| Formula | Space group | System | Theory | Isotropic surface stress f (tensile positive) [N/m] |
|---|---|---|---|---|
| monoclinic Ca3CuIrO6 (010) | C2/c | Ca2O2-terminated, with Ca beneath | DFT-r2SCAN | 2.1 |
| orthorhombic CaZn2In (101) | Pmma | terminated by half a layer of Zn, with Ca beneath | DFT-r2SCAN | 0.9 |